DFT results

r²SCAN gives LaCoSi (P4/nmm) a magnetic moment of 0.00 μB per atom.
GGA-PBEsol predicts that Ba₂TiOF₆ (No. 9) has a magnetic moment of 0.00 μB per atom.
r²SCAN gives Ba2BiGaO6 (Fm-3m) a magnetic moment of 0.00 μB per atom.
r²SCAN gives YB₂C₂ (No. 60) a magnetic moment of 0.00 μB per atom.
r²SCAN predicts that SrZr₃N₄ (No. 166) has a magnetic moment of 0.00 μB per atom.
r²SCAN+rVV10 gives HgTi2Si2N5 (P3m1) a magnetic moment of 0.00 μB per atom.
r²SCAN gives YZn₃P₃ (No. 194) a magnetic moment of 0.00 μB per atom.
r²SCAN predicts that CaCdIn₄Sn₂ (No. 123) has a magnetic moment of 0.00 μB per atom.
r²SCAN gives TiVZnB2 (Amm2) a magnetic moment of 0.00 μB per atom.
GGA-PBEsol predicts that Ca₂MgWO₆ (No. 146) has a magnetic moment of 0.00 μB per atom.
r²SCAN predicts that LiMoIr₆ (No. 187) has a magnetic moment of 0.00 μB per atom.
r²SCAN predicts that Cs₂Na₃(CN₂)₂(N₃) (No. 8) has a magnetic moment of 0.00 μB per atom.
r²SCAN+rVV10 gives Zr2GeAsTe2 (P-4m2) a magnetic moment of 0.00 μB per atom.
r²SCAN gives Na5Li2Hg (P4/nmm) a magnetic moment of 0.00 μB per atom.
HSE predicts that alpha-PbF₂ has a magnetic moment of 0.00 μB per atom.
r²SCAN predicts that alpha-BaZr(PO₄)₂ (No. 12) has a magnetic moment of 0.00 μB per atom.